## tetragonal Gd4Te7 in No. 115
r2SCAN+rVV10 results
ΔE_f: -1.49 eV/atom

## ZnZrNb2O8 in C2/c
hybrid DFT (HSE06) results
calculated minimum direct band gap: 4.99 eV
calculated band gap with SOC: 4.93 eV

## tetragonal Al8Fe4Nb in No. 139
DFT (r2SCAN) results
atomic volume: 13.8 Å³ per atom

## ScPt5Al2 in I4/mmm
DFT (r2SCAN) results
ρ: 14.75 g/cm3
formation energy ΔE_cp relative to the most competing phases: -28 meV/atom
density of states at the Fermi energy: 0.18 per eV per atom

## hexagonal NiHf6Sb2 in No. 189
DFT (r2SCAN) results
atomic volume: 20.4 Å³ per atom

## monoclinic In8Ba8O19 in No. 8
the Bethe-Salpeter equation for an X-ray absorption spectrum (on r2SCAN's bands) results
remark: at one of O's 11 sites
σ_abs at the first O K-edge XAS peak (BSE): 1.53 Mb

## monoclinic ZnNa2O2 in No. 14
DFT (r2SCAN) results
atomic volume: 12.9 Å³ per atom

## trigonal Zn2SrP2 in No. 164
r2SCAN+rVV10 results
ΔE_f: -0.83 eV/atom

## Sn2Sb2Te5 in P-3m1
G0W0 from r2SCAN, with spin-orbit coupling where it matters, at 300 K results
valence-band density of states mass from G₀W₀: 1.22 m₀

## KZn4Sb3O12 in R3
DD-r2SCANH with spin-orbit coupling results
calculated energy gap: 4.95 eV

## tetragonal Ir5FeMg2B2 in No. 127
DFT (r2SCAN) results
ΔE_f: -0.49 eV/atom

## trigonal FeSrSbO6 in No. 149
hybrid DFT (HSE06) results
calculated energy gap: 2.98 eV

## rhombohedral ScAsO3 in No. 160
TASK results
calculated energy difference ΔE_g between the smallest direct and fundamental band gaps in TASK: 0.15 eV

## K3BiAs6Se12 in P-3
Boltzmann equation in r2SCAN+rVV10 results
relative coherence contribution to the lattice thermal conductivity at room temperature (BTE, r2SCAN): 30.35 %
max-to-min anisotropy ratio of the phonon thermal conductivity at room temperature from r²SCAN BTE calculations: 1.87
lowest directional κ_L at room temperature (r2SCAN, phonon BTE): 0.32 W m-1 K-1
mean relative spectral width of the phonon modes at room temperature from Boltzmann transport theory at the r²SCAN level: 3.75 %
average κ_lat (r2SCAN+vdW, 300 K): 0.511 W m-1 K-1

## Al2BiAs in I-42d
r2SCAN+rVV10 results
lattice thermal conductivity along the most conductive direction at room temperature (BTE, r2SCAN): 20.35 W m-1 K-1

## NaCdSbS3 in C2/c
r2SCAN+rVV10 results
ΔE_f: -0.80 eV/atom

## orthorhombic ScSbO4 in No. 65
hybrid DFT (HSE06) results
calculated energy gap: 3.50 eV

## Ca3Al2As4 in C2/c
hybrid DFT (HSE06) results
ΔE_f: -1.08 eV/atom

## 3R-zirconium(II) chloride in No. 160
r2SCAN+rVV10 results
lattice thermal conductivity along the most conductive direction at room temperature (BTE, r2SCAN): 37.10 W m-1 K-1

## Ti5MoN6 in C2/m
DFT (r2SCAN) results
bulk elastic modulus: 307 GPa

## CaSn4Te5 in R-3m
hybrid DFT (HSE06) results
calculated minimum direct band gap: 0.57 eV

## monoclinic Bi5LaO9 in No. 8
DD-RSH-CAM with spin-orbit coupling results
calculated minimum direct energy gap less the fundamental gap with the dielectric-dependent range-separated hybrid DD-RSH-CAM: 0.02 eV

## orthorhombic Re4PrSi2 in No. 65, wavelength: 633, thickness: 10
DFT (PBEsol) results
smallest principal plasma frequency ħω_p: 2.32 eV
ω_p,mid/ω_p,max (principal values): 0.96
R at 633 nm: 43 %
−Re(ε)/Im(ε) at a wavelength of 633 nm: 0.00
L*: 72
a* value: 1

## hexagonal Sr3SbBO3 in No. 194
DFT (r2SCAN) results
ΔE_f: -2.59 eV/atom

## monoclinic CuRhNd2 in No. 11
DFT (r2SCAN) results
ρ: 8.15 g/cm3
formation energy ΔE_cp relative to the most competing phases: -12 meV/atom
density of states at the Fermi energy: 0.69 per eV per atom

## monoclinic Sc6AsS3 in No. 12
DFT (r2SCAN) results
magnetization M: 0.00 Bohr magnetons per atom

## cubic Zr4BN3 in No. 221
DFT (r2SCAN) results
atomic volume: 12.6 Å³ per atom

## hexagonal silicon diphosphate (SiP2O7) in No. 176
the Bethe-Salpeter equation for an X-ray absorption spectrum (on r2SCAN's bands) results
remark: at one of O's 2 sites
σ_abs at the first O K-edge XAS peak (BSE): 2.37 Mb

## tetragonal Ir8Ta(411) surface in No. 139
DFT (r2SCAN) results
specific surface energy: 2.86 J m-2

## orthorhombic SbO5As(102) surface in No. 19
DFT (r2SCAN) results
specific surface energy: 1.08 J m-2

## trigonal WAl2O6 in No. 162
hybrid DFT (HSE06) results
magnetization M: 0.00 Bohr magnetons per atom

## Pd13Te2 in C2/m, (20-3) surface
DFT (r2SCAN) results
work function: 4.96 eV